Simulation summary

SnGeP2 (I-42d) by DFT (r2SCAN) => average DOS within approximately ±0.2 eV of the Fermi level 0.215 states/eV per atom
LaAg$_2$Cd$_2$ (I4/mmm, No. 139), at the lattice parameters of LaAg$_2$Sn$_2$ by DFT (PBEsol) => average DOS within approximately ±0.2 eV of the Fermi level 0.751 states/eV per atom
AgPtCuAl$_5$ (P4mm, No. 99), -0.75% [001] uniaxial strain by WC => average DOS within approximately ±0.2 eV of the Fermi level 0.296 states/eV per atom
InB$_3$N$_2$As$_2$ (Cm, No. 8), P = 3 GPa by DFT (PBEsol) => average DOS within approximately ±0.2 eV of the Fermi level 0.213 states/eV per atom
Pd2NiSi4 (C2/m) by DFT (PBEsol) (remark: doubtful: it relaxed to a cell whose proportions differ from the given one's by over 8%) => average DOS within approximately ±0.2 eV of the Fermi level 0.333 states/eV per atom, VRH shear modulus G 44.47 GPa, VRH-averaged elastic modulus E 122.0 GPa, elastic stiffness coefficient c$_{11}$ 199.1 GPa, elastic stiffness coefficient c$_{12}$ 140.8 GPa, elastic stiffness coefficient c$_{13}$ 115.3 GPa
SnZrS$_2$Se$_2$ (C2/m, No. 12) by rev-vdW-DF2 => average DOS within approximately ±0.2 eV of the Fermi level 0.237 states/eV per atom
V$_4$ZnC$_2$As (P-6m2, No. 187), +1.5% [11-20] uniaxial strain by HSE12s => average DOS within approximately ±0.2 eV of the Fermi level 0.407 states/eV per atom, strain energy 2.719 meV/atom, uniaxial stress (+ tensile, − compressive) 4.788 GPa
In3As2Sb (Immm), +2% biaxial strain in the (001) plane by TASK => average DOS within approximately ±0.2 eV of the Fermi level 0.515 states/eV per atom
CoNiCu$_3$ (Imm2, No. 44) by OFR2 => average DOS within approximately ±0.2 eV of the Fermi level 0.699 states/eV per atom, degree of spin polarisation around E$_F$ -46.00 %, largest atomic spin magnetic moment 1.715 μB
SnHgPb2Te4 (P2/m) by N12 => average DOS within approximately ±0.2 eV of the Fermi level 0.251 states/eV per atom
Ni$_3$C$_2$ (P4/mbm, No. 127), P = 6 GPa by DFT (r2SCAN) => average DOS within approximately ±0.2 eV of the Fermi level 0.649 states/eV per atom
RuNiCu (Imm2, No. 44), P = 2.5 GPa by DFT-LDA => average DOS within approximately ±0.2 eV of the Fermi level 1.414 states/eV per atom, mean Fermi speed 2.159 10⁵ m/s
NiPd$_5$Si$_3$ (I-4m2, No. 119), -1.5% [100] uniaxial strain by hybrid DFT (HSE06) => average DOS within approximately ±0.2 eV of the Fermi level 0.319 states/eV per atom, strain energy 1.554 meV/atom, uniaxial stress (+ tensile, − compressive) 1.050 GPa
MnFeCo$_3$PtNi$_2$ (P2/m, No. 10), biaxially strained by +3.6% in the (001) plane by PBEsol+SOC => average DOS within approximately ±0.2 eV of the Fermi level 1.080 states/eV per atom, largest atomic spin magnetic moment 3.092 μB, maximum absolute local orbital moment 0.082 μB
Ni$_4$AuIn (C2/m, No. 12) by r2SCAN-L => average DOS within approximately ±0.2 eV of the Fermi level 1.252 states/eV per atom
Co3AuSn6 (R-3m) by vdW-DF-C09 => average DOS within approximately ±0.2 eV of the Fermi level 0.590 states/eV per atom
TaRuCo (P6$_3$/mmc, No. 194) by r2SCAN-L (remark: doubtful: the average over energy may be far from the value at the Fermi level itself, and can even change the other way) => average DOS within approximately ±0.2 eV of the Fermi level 0.656 states/eV per atom
Ti$_3$NbMn$_4$ (Pmmm, No. 47), +6.75% [010]/[100] shear strain by v2-sregTM => average DOS within approximately ±0.2 eV of the Fermi level 0.991 states/eV per atom
NbCo$_4$Pt (F-43m, No. 216), biaxially strained by +1.5% in the (001) plane by DFT (r2SCAN) => average DOS within approximately ±0.2 eV of the Fermi level 1.003 states/eV per atom, degree of spin polarisation around E$_F$ -65.99 %, largest atomic spin magnetic moment 1.910 μB
YTi$_2$N$_3$ (I4/mmm, No. 139) by DFT (PBEsol) (remark: doubtful: the average over energy may be far from the value at the Fermi level itself, and can even change the other way) => average DOS within approximately ±0.2 eV of the Fermi level 0.401 states/eV per atom
A15 Nb3Al (Pm-3n), at 1.5 GPa by MS1 => average DOS within approximately ±0.2 eV of the Fermi level 1.476 states/eV per atom
B2 NiTi, P = 16 GPa by WC => average DOS within approximately ±0.2 eV of the Fermi level 1.294 states/eV per atom, mean Fermi speed 3.652 10⁵ m/s
CoCu$_2$Al$_4$ (C2/m, No. 12) by DFT (r2SCAN) => average DOS within approximately ±0.2 eV of the Fermi level 0.455 states/eV per atom
ZrRuCoMg (F-43m, No. 216) by DFT (PBEsol) => average DOS within approximately ±0.2 eV of the Fermi level 0.802 states/eV per atom, mean Fermi speed 3.617 10⁵ m/s, VRH shear modulus G 69.97 GPa, VRH-averaged elastic modulus E 182.3 GPa, elastic stiffness coefficient c$_{11}$ 245.1 GPa, elastic stiffness coefficient c$_{12}$ 108.5 GPa
BaSrAu3 (Amm2), at 6 GPa by PBEsol+D3(BJ) => average DOS within approximately ±0.2 eV of the Fermi level 0.443 states/eV per atom
Co5Si3 (Cmmm) by DFT (r2SCAN) => average DOS within approximately ±0.2 eV of the Fermi level 0.443 states/eV per atom, degree of spin polarisation around E$_F$ 0.54 %, largest atomic spin magnetic moment 0.975 μB
nickel carbodiimide (NiCN$_2$) (P6$_3$/mmc, No. 194) by mBEEF (remark: not the ground state; doubtful) => average DOS within approximately ±0.2 eV of the Fermi level 0.363 states/eV per atom
SnPdTe$_3$Se (P3m1, No. 156), biaxially strained by -0.75% in the (0001) plane by OFR2 => average DOS within approximately ±0.2 eV of the Fermi level 0.417 states/eV per atom
VFe6Ir (P4/mmm) by DFT (PBEsol) (remark: doubtful) => average DOS within approximately ±0.2 eV of the Fermi level 0.854 states/eV per atom, degree of spin polarisation around E$_F$ -15.14 %, largest atomic spin magnetic moment 2.520 μB, magnetocrystalline anisotropy K per atom (K > 0 for an easy axis) 0.023 meV/atom, K$_{MCA}$ (> 0 for an easy axis) 0.317 MJ/m³, orbital moment of the most magnetic element 0.067 μB
tungsten diarsenide (WAs$_2$) (Cmc2$_1$, No. 36), -1% [001] uniaxial strain by DFT (PBEsol) => average DOS within approximately ±0.2 eV of the Fermi level 0.212 states/eV per atom, strain energy 1.074 meV/atom, uniaxial stress (+ tensile, − compressive) -2.052 GPa
Zr$_2$NbSe$_3$Te$_3$ (P3m1, No. 156) by r2SCAN+rVV10 => average DOS within approximately ±0.2 eV of the Fermi level 0.447 states/eV per atom
NiCo$_6$Ag (P4/mmm, No. 123) by r2SCAN+rVV10 => average DOS within approximately ±0.2 eV of the Fermi level 0.704 states/eV per atom, degree of spin polarisation around E$_F$ -65.80 %, largest atomic spin magnetic moment 2.032 μB